Crystal; System; Method; Remark; Result
amorphous Si3N4 with 4.3 NH2 and 4.3 NH per nm², carrying the product of N-H* + Ru(EtCp)(NC4H4) → N-Ru(EtCp)* + pyrrole; H2 adsorbed, 1.16 nm² surface unit cell; r2SCAN+rVV10; "one patch of a glass that a learned potential made; the precursor's own reaction is doubtful; the slab has a lower form"; "adsorption-induced change in cell dipole moment, positive with the positive end outward 0.00 e Å; zero-point energy (ZPE) contribution to the adsorption energy 0.06 eV; entropy change on adsorption (harmonic approximation, 250 °C, 1 bar) -75 J/(mol K)"
Cu₂O(100) model of the Cu native oxide, with 5.6 bridging OH sites per nm²; "reaction O-H* + HfCl4 → O-HfCl3* + HCl at a full inhibitor layer of acetylacetone (enol) (bound by Hacac + OH* → C5H7O2* + H2O; 2.8 per nm²), less one molecule per cell,, 1.43 nm² surface unit cell"; r2SCAN+rVV10; the inhibitors move aside, over an unknown barrier; "TS bond length of the reacting H–Cl pair 1.42 Å; TS bond length of the reacting Hf–O pair 2.00 Å; TS bond length of the reacting O–H pair 1.43 Å; TS bond length of the reacting Hf–Cl pair 3.15 Å"
bare Cu(111) slab; "bis(cyclopentadienyl)dimethylhafnium adsorbed on a full inhibitor layer of 3-hexyne (bound by hexyne → C6H9* + ½ H2; 2.7 per nm²), 1.48 nm² surface unit cell"; r2SCAN+rVV10; -; "closest approach of the molecule's Hf to any inhibitor H atom 3.36 Å; z-position of the precursor Hf relative to the top heavy atom of the undisturbed layer 2.9 Å; Bader net charge of the adsorbate 0.01 e"
amorphous Ta2O5 with 4.7 OH per nm²; reaction Ru(cymene)(chd) → Ru(cymene)* + chd (Ru(cymene)(chd) = (1,3-cyclohexadiene)(p-cymene)ruthenium), 1.27 nm² cell, gas at 10 Pa; transition-state theory on r2SCAN+rVV10; "this method missed its lab check on sticking probabilities; a lower path may exist; one patch of a glass that a learned potential made; the slab has a lower form; with estimated vibrations"; "log10 of the site-normalised net rate (s⁻¹) at 150 °C, parallel reactions not considered -21.7; log10 of the site-normalised net rate (s⁻¹) at 250 °C, parallel reactions not considered -16.4; log10 of the site-normalised net rate (s⁻¹) at 350 °C, parallel reactions not considered -13.8; log10 of the site-normalised net rate (s⁻¹) at 450 °C, parallel reactions not considered -11.9"
bare TiN(100); "reaction C6H13S* + H2 → HexSH + H* at a full inhibitor layer of hexanethiol (bound by HexSH → C6H13S* + ½ H2; 5.6 per nm²), 1.78 nm² cell, gas at 10 Pa"; transition-state theory on r2SCAN+rVV10; "this method missed its lab check on layers' densities and losses; a higher saddle may lie on the way; with estimated vibrations"; "log10 of the site-normalised net rate (s⁻¹) at 150 °C, parallel reactions not considered -18.2; log10 of the site-normalised net rate (s⁻¹) at 250 °C, parallel reactions not considered -12.9; log10 of the site-normalised net rate (s⁻¹) at 350 °C, parallel reactions not considered -9.3; log10 of the site-normalised net rate (s⁻¹) at 450 °C, parallel reactions not considered -6.8"
amorphous SiO2 with 4.1 OH per nm²; "bis(ethylcyclopentadienyl)ruthenium adsorbed on a full inhibitor layer of (dimethylamino)dimethyl(3,3,3-trifluoropropyl)silane (bound by SiMe2(C2H4CF3)(NMe2) + H* → SiC5H10F3* + C2H7N; 2.1 per nm²), less one molecule per cell,, 1.45 nm² cell, gas at 10 Pa"; transition-state theory on rev-vdW-DF2//r2SCAN+rVV10; "not checked against measurements; one patch of a glass that a learned potential made; the slab has a lower form; with estimated vibrations"; log10(θ) at adsorption-desorption equilibrium for the intact molecule, 250 °C, reactions ignored -5.2
bare Ru(0001) slab; "reaction HfCp(NMe2)3 → C11H22HfN3* + H* (by C-H scission; HfCp(NMe2)3 = (cyclopentadienyl)tris(dimethylamido)hafnium) at a full inhibitor layer of butyl(dimethylamino)dimethylsilane (bound by SiMe2(nBu)(NMe2) → SiC8H20N* + ½ H2; 1.9 per nm²), 1.57 nm² surface unit cell"; r2SCAN+rVV10; "not checked against measurements; a product has no bond to the surface, and might desorb; the inhibitors move aside, over an unknown barrier"; E(adsorbed products) − E(separated reactants) -0.05 eV
amorphous MoO3 with 4.1 OH per nm² (a model of molybdenum's native oxide); "H2O adsorbed on a full inhibitor layer of acetic acid (bound by AcOH + OH* → C2H3O2* + H2O; 4.1 per nm²), 1.46 nm² cell"; r2SCAN+rVV10; "this method missed its lab check on layers' densities and losses; one patch of a glass that a learned potential made"; non-dissociative adsorption energy (negative if bound) -0.46 eV
bare cubic TaN(100), distorted; "HfCl4 adsorbed on a full inhibitor layer of pyridine (bound by pyridine → C5H4N* + ½ H2; 5.2 per nm²), at a gas pressure of 10 Pa, in a 1.54 nm² simulation cell"; transition-state theory on optB88-vdW//r2SCAN+rVV10; "not checked against measurements; its electronic state is in doubt; the ideal slab's distortion is peculiar to this cell; the reference layer relaxed to a lower form; with estimated vibrations"; log10(θ) at adsorption-desorption equilibrium for the intact molecule, 250 °C, reactions ignored -8.7
amorphous HfO₂ surface bearing 6.7 OH groups per nm²; "reaction O-H* + ZnEt2 → O-ZnEt* + C2H6 (ZnEt2 = diethylzinc) at a full inhibitor layer of (dimethylamino)trimethylsilane (bound by SiMe3(NMe2) + H* → SiC3H9* + C2H7N; 2.5 per nm²), less one molecule per cell,, at a gas pressure of 10 Pa, in a 1.19 nm² simulation cell"; transition-state theory on ωB97M-V//r2SCAN+rVV10; "not checked against measurements; one patch of a glass that a learned potential made; with estimated vibrations"; "log10 of the site-normalised net rate (s⁻¹) at 150 °C, parallel reactions not considered 4.4; log10 of the site-normalised net rate (s⁻¹) at 250 °C, parallel reactions not considered 4.2; log10 of the site-normalised net rate (s⁻¹) at 350 °C, parallel reactions not considered 3.8"
wurtzite CoO(0001) with 5.7 bridging OH per nm² (a model of cobalt's native oxide); "reaction O-H* + Hf(NMe2)4 → O-Hf(NMe2)3* + HNMe2 (Hf(NMe2)4 = tetrakis(dimethylamido)hafnium) at a full inhibitor layer of butylphosphonic acid (bound by BuPO3H2 → PC4H10O3* + H*; 2.8 per nm²), less one molecule per cell,, 1.40 nm² cell"; rev-vdW-DF2//r2SCAN+rVV10; "not checked against measurements; a product has no bond to the surface, and might desorb; this method nearly closes the oxide's gap"; "E(adsorbed products) − E(separated reactants) -1.70 eV; ΔE, separated reactants → separated products -1.16 eV"
bare W(110) slab; "MoCl5 adsorbed on a full inhibitor layer of acetone (bound by acetone → C3H5O* + ½ H2; 4.7 per nm²), less one molecule per cell,, 1.48 nm² surface unit cell"; rev-vdW-DF2//r2SCAN+rVV10; "not checked against measurements; the inhibitors move aside, over an unknown barrier"; non-dissociative adsorption energy (negative if bound) -2.56 eV
amorphous Al₂O₃ surface bearing 7.2 OH groups per nm²; "bis(acetylacetonato)dioxomolybdenum adsorbed on a full inhibitor layer of aniline (bound by aniline + OH* → C6H6N* + H2O; 4.5 per nm²), less one molecule per cell,, 1.11 nm² surface unit cell"; transition-state theory on rev-vdW-DF2//r2SCAN+rVV10; "not checked against measurements; crowded by its periodic images; one patch of a glass that a learned potential made; the slab has a lower form; with estimated vibrations"; "Arrhenius E_a for molecular desorption at 250 °C 0.62 eV; log10 k_des (k_des in s⁻¹) for desorption of the intact molecule at 150 °C 11.2; log10 k_des (k_des in s⁻¹) for desorption of the intact molecule at 250 °C 12.6"
NH₂/OH/NH-terminated amorphous Si₂N₂O (1.7, 3.4 and 3.4 groups/nm², respectively); reaction O-H* + MoCl5 → O-MoCl4* + HCl, at a gas pressure of 10 Pa, in a 1.18 nm² simulation cell; transition-state theory on HSE06-D3(BJ)//r2SCAN+rVV10; "r2SCAN+rVV10 missed its lab check on sticking probabilities; includes a surface proton's move; its edge-sharing tetrahedra may be unusually reactive; one patch of a glass that a learned potential made; the products lie above the transition state; the saddle may be that of another motion; the slab has a lower form"; "Arrhenius activation energy referenced to the adsorbed state at 250 °C 0.55 eV; log10 of the surface reaction rate constant relative to the adsorbed state, k in s⁻¹, T = 250 °C 8.9"
hydroxylated rutile SnO2(110), with 4.7 terminal OH and 4.7 bridging OH per nm²; MoF6 adsorbed, 1.29 nm² cell; r2SCAN+rVV10; "includes a surface proton's move; sensitive to the slab's thickness"; "adsorption-induced change in cell dipole moment, positive with the positive end outward -0.96 e Å; zero-point energy (ZPE) contribution to the adsorption energy 0.01 eV; entropy change on adsorption (harmonic approximation, 250 °C, 1 bar) -182 J/(mol K)"
bare C54-TiSi2(001); "MoO2Cl2 adsorbed on a full inhibitor layer of bis(dimethylamino)dimethylsilane (bound by SiMe2(NMe2)2 → SiC4H12N* + C2H6N*; 1.3 per nm²), 1.57 nm² cell"; optB88-vdW//r2SCAN+rVV10; "not checked against measurements; includes a rearrangement of the surface; the slab has a lower form"; non-dissociative adsorption energy (negative if bound) -4.63 eV
disordered RuO2 layer on Ru(0001), with 3.8 OH per nm² (a model of ruthenium's native oxide); "H2 adsorbed on a full inhibitor layer of acetic acid (bound by AcOH + OH* → C2H3O2* + H2O; 3.8 per nm²), 1.57 nm² cell"; optB88-vdW//r2SCAN+rVV10; "r2SCAN+rVV10 missed its lab check on layers' densities and losses; its electronic state is in doubt; one patch of a glass that a learned potential made"; non-dissociative adsorption energy (negative if bound) -0.12 eV
hydroxyl-covered wurtzite ZnO(0001) (bridging OH coverage 5.6 nm⁻²); "bis(ethylcyclopentadienyl)ruthenium adsorbed on a full inhibitor layer of (dimethylamino)trimethylsilane (bound by SiMe3(NMe2) + H* → SiC3H9* + C2H7N; 2.8 per nm²), at a gas pressure of 10 Pa, in a 1.44 nm² simulation cell"; transition-state theory on r2SCAN+rVV10; "not checked against measurements; the polar slab has an unscreened field; with estimated vibrations"; log10(θ) at adsorption-desorption equilibrium for the intact molecule, 250 °C, reactions ignored -10.3
(110)-oriented Mo with a (2×1) superstructure of O in threefold hollows (one O per two surface Mo atoms); "tetrakis(dimethylamido)hafnium adsorbed on a full inhibitor layer of butanethiol (bound by BuSH → C4H9S* + ½ H2; 5.0 per nm²), at a gas pressure of 10 Pa, in a 1.82 nm² simulation cell"; transition-state theory on optB88-vdW//r2SCAN+rVV10; "not checked against measurements; with estimated vibrations"; log10(θ) at adsorption-desorption equilibrium for the intact molecule, 250 °C, reactions ignored -7.0
bare Co(0001) slab; "reaction Hf(NMe2)4 → C8H23HfN4* + H* (by C-H scission; Hf(NMe2)4 = tetrakis(dimethylamido)hafnium) at a full inhibitor layer of butanal (bound by butanal → C4H7O* + ½ H2; 6.1 per nm²), at a gas pressure of 10 Pa, in a 1.47 nm² simulation cell"; transition-state theory on rev-vdW-DF2//r2SCAN+rVV10; "not checked against measurements; a structure isn't fully relaxed; from a constrained structure, not a true saddle; the inhibitors move aside, over an unknown barrier; with estimated vibrations"; "Arrhenius activation energy referenced to the adsorbed state at 250 °C 5.38 eV; log10 of the surface reaction rate constant relative to the adsorbed state, k in s⁻¹, T = 250 °C -41.9; base-10 logarithm of the reactive sticking coefficient, 250 °C -57.2"
Si(100)-(2×1), with one H on each dimer atom, carrying the product of MoOF4 → MoOF4* (with new covalent bonds, with further changes of bonds); reaction MoF4(μ-O)* + H2 → MoHF3(μ-O)* + HF, at a gas pressure of 10 Pa, in a 1.18 nm² simulation cell; transition-state theory on r2SCAN+rVV10; "not checked against measurements; a higher saddle may lie on the way; other bonds change too; the precursor's own reaction is doubtful; the saddle may be that of another motion"; "Arrhenius activation energy referenced to the adsorbed state at 250 °C 0.85 eV; log10 of the forward prefactor in s⁻¹ at 250 °C, with the adsorbed state as the initial state 13.7; log10 of the surface reaction rate constant relative to the adsorbed state, k in s⁻¹, T = 250 °C 5.5; decadic logarithm of the reverse reaction rate constant, k in s⁻¹, at 250 °C 11.5; base-10 logarithm of the reactive sticking coefficient, 250 °C -8.2"
amorphous TiO2 with 4.1 OH per nm², carrying the product of O-H* + RuCpEt(CO)2 → O-Ru(C5H5)(CO)2* + C2H6; reaction Ru(C5H5)(CO)2* + H2 → RuH(C5H5)(CO)2* + H* (with that H on an atom that held the fragment), 1.46 nm² cell, gas at 10 Pa; transition-state theory on HSE06-D3(BJ)//r2SCAN+rVV10; "not checked against measurements; a by-product's leaving isn't counted; a product has no bond to the surface, and might desorb; one patch of a glass that a learned potential made; other bonds change too; the product can fall back, so it assumes a further step that takes 1 s"; "log10 of the site-normalised net rate (s⁻¹) at 150 °C, parallel reactions not considered -11.5; log10 of the site-normalised net rate (s⁻¹) at 250 °C, parallel reactions not considered -8.6; log10 of the site-normalised net rate (s⁻¹) at 350 °C, parallel reactions not considered -6.7; log10 of the site-normalised net rate (s⁻¹) at 450 °C, parallel reactions not considered -5.8"
clean CoSi₂(111) whose top three atomic planes are Si, Co and Si, in that order; "MoO2Cl2 adsorbed on a full inhibitor layer of butanethiol (bound by BuSH → C4H9S* + H*; 3.6 per nm²), less one molecule per cell,, 1.10 nm² surface unit cell"; transition-state theory on optB88-vdW//r2SCAN+rVV10; "not checked against measurements; with estimated vibrations"; "Arrhenius E_a for molecular desorption at 400 °C 2.06 eV; log10 k_des (k_des in s⁻¹) for desorption of the intact molecule at 250 °C -0.6; log10 k_des (k_des in s⁻¹) for desorption of the intact molecule at 400 °C 3.9; log10 k_des (k_des in s⁻¹) for desorption of the intact molecule at 550 °C 6.7"
Si0.5Ge0.5(100)-(2×1), with one H on each dimer atom; reaction Ge-H* + Si3H8 → Ge-SiH3* + SiH3(SiH3), 1.22 nm² cell; r2SCAN+rVV10; "not checked against measurements; one random arrangement of the alloy"; "E(adsorbed products) − E(separated reactants) -0.57 eV; ΔE, separated reactants → separated products -0.35 eV; desorption energy of the gaseous by-product 0.22 eV"